DFT results

## gaseous Ir(dmae), name: (2-dimethylaminoethoxo)iridium
B2GP-PLYP-D3(BJ)//ωB97X-D3(BJ) results
remark: not checked against measurements; a ground state's spin is unsure
AEA: 0.48 eV
anion vertical detachment energy: 1.01 eV

## W substituting for Mo at the (112)[1-10] symmetric tilt grain boundary in C11b MoSi2, 4.89 solute atoms per nm²
LAK + Landauer transport results
remark: the same calculation in r2SCAN missed its lab check on pure metals' clean boundaries; the solute hardly binds there; the solute's site lies off the boundary plane; may not be converged; sensitive to the cell, as the crystal has few channels
RA_doped − RA_clean: 0.5 fΩ m²
specific resistance (resistance × area): 16.9 fΩ m²
1 − T̄ (T̄ = mean electron transmission probability): 66.3 %
Landauer conductance divided by cross-sectional area: 0.03925 ×10¹⁵ S/m²

## lone Ru ad-atom on W(100)
r²SCAN+rVV10 results
remark: this method missed its lab check on barriers; the slab's magnetism may be an artefact
hopping diffusion barrier E_hop along the lowest-barrier direction: 1.472 eV
second-lowest directional hopping barrier for surface diffusion: 1.643 eV
barrier for replacement of a surface-layer atom by the adatom (exchange process): 1.820 eV

## the reaction Mo(CH3NCH2)(N(CH3)2)3* → Mo(N(CH3)2)3* + CH3NCH2* on Mo(110)
optB88-vdW//rev-vdW-DF2 results
remark: the same calculation in rev-vdW-DF2 missed its lab check
activation barrier relative to the adsorbed reactant: 0.37 eV

## elementary step CCHCHCHCHC* → CCHCHCHCC* + H* on the Si-terminated (210) surface of TiSi (cell with b < c < a)
harmonic transition-state theory on optB88-vdW//rev-vdW-DF2 results
remark: the same calculation in rev-vdW-DF2 missed its lab check on barriers
log10(k1/s⁻¹), forward step, T = 200 °C: 0.0
log10(k1/s⁻¹), forward step, T = 300 °C: 2.3
log10(k1/s⁻¹), forward step, T = 400 °C: 4.0
base-10 logarithm of the per-site reverse rate constant in s⁻¹ at 300 °C and unit coverages: 5.8

## F atom elimination from SnF(NH2)2 upon gas-phase electron capture to leave the Sn(NH2)2⁻ anion
B2GP-PLYP-D3(BJ)//ωB97X-D3(BJ) results
remark: not checked against measurements
0 K thermochemical threshold energy: 3.01 eV

## near-interface Si dangling bond (back bonds: 2 Si, 1 O) in HfO2 on Si(001), 0.4 Å into the Si from interface 1, the upper (001) face of Si against HfO2, total charge 0, reaction: Si-H → bare Si + H on a nearby anion
HSE06 results
remark: one path at one site in one model; this method missed its lab check
activation energy of the forward reaction: 1.76 eV

## gaseous SeOBr2, name: dibromooxoselenium
ωB97M-V without VV10//ωB97X-D3(BJ) results
remark: not checked against measurements
α_iso (static, electronic): 12.0 Å^3

## AlN (P63mc, No. 186), substitutional C solute on the N site at the (0001) growth fault (I1), net charge -1 e
r²SCAN results
remark: not checked against measurements
dopant segregation energy at the site closest to the fault plane, taken from the side of the polar fault with the lower dopant energy, negative values meaning segregation is favored: 0.015 eV
minimum segregation energy over sites near the planar fault, for the side of the polar fault on which the defect has the lower energy, negative if bound to the fault: 0.001 eV

## amorphous In-Ga-Zn oxide (In:Ga:Zn = 2:2:1), O atom (neighbours Ga at 1.78 Å (which has 4 O), Zn at 2.00 Å (5 O), In at 2.08 Å (6 O); 3.02 Å from the defect) at interstitial H (charge -1; as H on metal; nearest metals Ga at 1.6 Å, Ga at 2.4 Å, Zn at 2.5 Å, Zn at 3.0 Å and In at 3.5 Å)
LAK ΔSCF on r²SCAN geometries results
remark: not checked against measurements; a learned potential made the glass; usually not the lowest form at this charge; includes a lasting rearrangement of the glass; without the cell's charged background, about 0.2 eV higher per unit of positive charge
O 1s core-level binding energy shift relative to the O average in the defect-free film: -0.58 eV

## gas-phase dissociative electron attachment e⁻ + SnMe3I → SnMe2I + CH3⁻
r²SCAN-D4//ωB97X-D3(BJ) results
remark: not checked against measurements
0 K thermochemical threshold energy: 2.72 eV

## one V atom on free-standing nanoporous graphene with a pore made by removing one carbon hexagon, its 6 rim atoms replaced by O
HSE06+rVV10 on r²SCAN+rVV10 geometries results
remark: the same calculation in r2SCAN+rVV10 missed its lab check
binding energy at the global-minimum site with respect to the free atom, positive if bound: 2.33 eV
energy of the lowest-energy site referenced to the adatom on the pristine sheet: -1.57 eV

## bare Ru(0001) surface, reaction HfCp(NMe2)3 → C11H22HfN3* + H* (by C-H scission; HfCp(NMe2)3 = (cyclopentadienyl)tris(dimethylamido)hafnium) at a full inhibitor layer of aniline (bound by aniline → C6H6N* + ½ H2; 1.9 per nm²), less one molecule per cell,, 10 Pa gas pressure, 1.57 nm² cell
transition-state theory on optB88-vdW//r²SCAN+rVV10 results
remark: not checked against measurements; with estimated vibrations
common logarithm of the net per-site reaction rate in s⁻¹ at 150 °C, competition from other reactions ignored: 4.1
common logarithm of the net per-site reaction rate in s⁻¹ at 250 °C, competition from other reactions ignored: 4.1
common logarithm of the net per-site reaction rate in s⁻¹ at 350 °C, competition from other reactions ignored: 3.9

## transition state for the gas-phase ligand-exchange reaction MoF6 + SiCl4 → MoClF5 + SiCl3F, S = 0 pathway
ωB97X-D3(BJ) results
distance between the Si and F atoms of the bond being made: 1.76 Å
Mayer bond order between the bond-forming Si and F atoms: 0.69

## zinc-blende GeSi (F-43m), Li on Ge's site
HSE06 results
remark: not converged with the cell's size; may be too deep
spectral width of the emission at T = 300 K (h⁺ capture, initial q = -2): 0.19 eV

## OH-terminated amorphous HfO2 (6.7 OH nm⁻²), reaction [C4H9O3P]H* + Hf(NMe2)4 → [C4H9O3P]Hf(NMe2)3* + HNMe2 (Hf(NMe2)4 = tetrakis(dimethylamido)hafnium) at a full inhibitor layer of butylphosphonic acid (bound by BuPO3H2 + OH* → PC4H10O3* + H2O; 3.3 per nm²), less one molecule per cell,, 10 Pa gas pressure, 1.19 nm² cell
transition-state theory on optB88-vdW//r²SCAN+rVV10 results
remark: not checked against measurements; from a constrained structure, not a true saddle; one patch of a glass that a learned potential made; the top may be a constrained point on the way into the layer; the true top may be higher; with estimated vibrations
common logarithm of the net per-site reaction rate in s⁻¹ at 150 °C, competition from other reactions ignored: 1.4
common logarithm of the net per-site reaction rate in s⁻¹ at 250 °C, competition from other reactions ignored: 0.2
common logarithm of the net per-site reaction rate in s⁻¹ at 350 °C, competition from other reactions ignored: -0.9

## ordered Ge0.25Si0.75 (P-4m2, No. 115), Sb_Si, ordered alloy, Wyckoff position 2g with 2 Si and 2 Ge neighbors at an average distance of 2.38 Å
DD-RSH-CAM + a hydrogenic model with r²SCAN's band mass results
remark: this method missed its lab check
(0/+1) thermodynamic transition level above the valence band edge: 0.87 eV
(0/+1) thermodynamic transition level below the conduction band edge: 0.03 eV

## electron-impact ion-pair formation from gas-phase GaClI giving GaI⁺ and Cl⁻
r²SCAN-D4//ωB97X-D3(BJ) results
remark: not checked against measurements
0 K thermochemical threshold energy: 7.89 eV

## Nb-O bond breaking by HF2⁻(aq) in Nb2O5 modeled as a NbO(OH)2-ONbO(OH)2 cluster, 3 additional explicit H₂O, etchant at 1 mol L⁻¹, path starting with binding of the new group at the metal center
ωB97M-V/SMD//B3LYP-D4 results
remark: this method missed its lab check; includes the metal's uptake of water; the metal may hold too few waters; forms with a further bridge, which can be much lower, were left out
G_rel of the 4th TS (Nb–O bond-breaking step, 25 °C, separated reactants as reference): -45.8 kJ/mol
Gibbs free energy change from the separated reactants to the product complex at 25 °C: -46.5 kJ/mol

## gas-phase reaction BMe2(NHEt) → BMe2(NH2) + C2H4
transition-state theory on ωB97M(2)//PBE0-D3(BJ) results
remark: not checked against measurements
lg(k∞/s⁻¹) at T = 200 °C: -26.3
lg(k∞/s⁻¹) at T = 300 °C: -19.3
lg(k∞/s⁻¹) at T = 400 °C: -14.4

## polar orthorhombic Hf0.5Zr0.5O2 (space group Pca2_1) with 3.12% of the cations replaced by Ta and 1.56% of the anions replaced by N, fully relaxed Zr16Hf15TaO63N supercell, one special quasi-random structure
HSE06 results
remark: not checked against measurements
computed band-gap energy (counting any defect levels): 5.08 eV

## dissociation of adsorbed AlH3I into adsorbed AlH2I and H on the Al/Sc-terminated Al3Sc(111) surface
harmonic transition-state theory on rev-vdW-DF2 results
remark: this method missed its lab check on barriers; the saddle has no imaginary mode on a rigid slab
base-10 logarithm of the per-site reverse rate constant in s⁻¹ at 300 °C and unit coverages: 6.0

## electron-impact ion-pair formation from gas-phase SiFBrI giving SiFI⁺ and Br⁻
r²SCAN-D4//ωB97X-D3(BJ) results
remark: not checked against measurements
0 K thermochemical threshold energy: 8.36 eV

## CH3NCHC(CH2)OH adsorbed on Ni-terminated δ-Ni2Si(100) (axes b < a < c)
rev-vdW-DF2 results
remark: this method missed its lab check on binding energies
harmonic-oscillator adsorption free energy at 10 Pa, 200 °C: -0.66 eV
harmonic-oscillator adsorption free energy at 10 Pa, 300 °C: -0.38 eV
harmonic-oscillator adsorption free energy at 10 Pa, 400 °C: -0.10 eV

## V2N (P-31m, No. 162)
r²SCAN results
unit cell dimension a: 4.876 Å
c-axis lattice parameter: 4.515 Å
experiment: a = 2.837, c = 4.542 Å (hexagonal, V-rich limit)

## I atom elimination from SiHBrI2 upon gas-phase electron capture to leave the SiHBrI⁻ anion
r²SCAN-D4//ωB97X-D3(BJ) results
remark: not checked against measurements
0 K thermochemical threshold energy: 0.41 eV

## zinc-blende AlAs (F-43m), Bi on Al's site
HSE06 results
ZPL (h⁺ capture at q = 0): 1.07 eV
dFC (hole capture, initial charge state 0): 0.20 eV
mean phonon energy Eph for capture of a hole by the 0 charge state: 37 meV
classical energy barrier for hole capture by multiphonon emission at charge 0: 0.97 eV
Eem (radiative h⁺ capture, initial charge 0): 0.87 eV
spectral width of the emission at T = 300 K (h⁺ capture, initial q = 0): 0.26 eV

## nonpolar orthorhombic Pbcn polymorph of HfO2 at an Si cation fraction of 6.25%, fully relaxed Hf30Si2O64 supercell, one special quasi-random structure
GGA-PBEsol results
remark: not checked against measurements
energy above the polar orthorhombic phase (Pca2_1): 23.7 meV per formula unit

## SiBr4 on a β-Si3N4(0001) substrate with NH2 and NH areal densities of 6.0 and 6.0 nm⁻², respectively, 0.67 intact molecules per nm²
r²SCAN+rVV10 results
shortest nonbonded distance from Br of the adsorbed species to H of the substrate surface: 3.04 Å
maximum change in Br–Si bond length upon adsorption: 0.002 Å

## ZnInGaO4 (R3m), Ti on Zn's site, ordered model, charge +2, no free-carrier scattering, 1e20 defects/cm³
PBEsol (partly with r²SCAN force constants) + T-matrix and Boltzmann transport results
remark: the same calculation in r2SCAN missed its lab check on dopants that give free carriers; the defect's scattering is probably a little low; the real, disordered material conducts heat much less well
κ_lat perpendicular to c at 300 K: 22.1 W/(m·K)
phonon thermal conductivity parallel to the c-axis at T = 300 K: 16.6 W/(m·K)

## the gas-phase dissociative electron attachment e⁻ + GaH2(SiMe3) → GaH(SiMe3)⁻ + H
B2GP-PLYP-D3(BJ)//ωB97X-D3(BJ) results
remark: not checked against measurements
0 K thermochemical threshold energy: 2.06 eV

## diamond cubic Si (Fd-3m, No. 227), Au_Si-N_Si, q = +1, S = 1/2, approximately C1 symmetry
r²SCAN on HSE06 geometries results
spin population summed over all Au atoms: 0.18 electrons
spin population summed over all N atoms: 0.01 electrons
spin population summed over all Si atoms: 0.81 electrons